First-principles data

OsSi2 (111) (space group C2/m, #12) | r2SCAN | surface energy: 1.9 J/m2